Crystal	Symmetry	System	Theory	Result
perovskite CaO3Sn	-	partner: Ag(111), face: (0 0 1)	r2SCAN	r2SCAN work of adhesion to Ag(111) 0.80 J/m²; ratio of work of adhesion to work of cohesion for the interface with Ag(111) (DFT-r2SCAN) 0.44
sapphire (Al2O3)	-	partner: Ag(111)	r2SCAN	r2SCAN work of adhesion to Ag(111) 0.56 J/m²
weberite-type O7TaY3	C2221	-	r2SCAN	r2SCAN work of adhesion to Ag(111) 0.31 J/m²
tetragonal Be2CaN2	I4/mcm	partner: Ag(111)	r2SCAN	r2SCAN work of adhesion to Ag(111) 0.40 J/m²; ratio of work of adhesion to work of cohesion for the interface with Ag(111) (DFT-r2SCAN) 0.22; specific interfacial energy in contact with silver (111) using the r2SCAN functional 1.60 J/m²
corundum-type Ga2O3	-	partner: Ag(111), face: (1 0 1)	r2SCAN	r2SCAN work of adhesion to Ag(111) 0.56 J/m²; ratio of work of adhesion to work of cohesion for the interface with Ag(111) (DFT-r2SCAN) 0.31; specific interfacial energy in contact with silver (111) using the r2SCAN functional 1.97 J/m²